We ran rev-vdW-DF2//r2SCAN+rVV10 on the reaction H2 → H* + H* (dissociative adsorption) on bare rutile TiO2(110) (1.15 nm² cell) (remark: not checked against measurements; sensitive to the slab's thickness) and found that its E_ads of the unreacted molecule (negative = bound) is -0.15 eV.
We ran r2SCAN+rVV10 on the reaction O-AlMeCl* + H → O-AlMe* + HCl (ligand's removal by a hydrogen atom; following O-H* + AlMe2Cl → O-AlMeCl* + CH4; the grafted Al is bonded to one O and one OH of the surface) on OH-terminated α-cristobalite SiO2(101) with 4.9 OH nm⁻² as single silanols (in-plane supercell area of 1.63 nm²) (remark: not checked against measurements; no other adsorption site was searched) and found that its binding energy of the reactant to the surface (negative if bound) is -0.09 eV.
We ran rev-vdW-DF2//r2SCAN+rVV10 on the reaction GeH3Cl(g) → GeH3* + Cl* (dissociative adsorption; the two halves go to facing atoms of two dimer rows) at whichever two nearby dimer atoms give the lowest path (bare Si and bare Si) on clean (001) surface of silicon with 2×1 periodicity (A = 2.36 nm² per surface cell) (remark: not checked against measurements) and found that its E_ads of the unreacted molecule (negative = bound) is -0.67 eV.
We ran HSE06-D3(BJ)//r2SCAN+rVV10 on the reaction H(g) + F* → HF(g) (abstraction by a radical) at a surface C atom on diamond (111) (H-terminated apart from the reacting site) (neighbouring C site occupied by H, cell area 0.88 nm²) (remark: not checked against measurements) and found that its E_ads of the unreacted molecule (negative = bound) is -0.01 eV, its reaction energy ΔE, separated reactants → separated products is -0.89 eV, its E_rxn with the gaseous product still adsorbed, relative to the separated reactants is -0.90 eV and its energy cost of desorbing the gaseous product from the surface is 0.02 eV.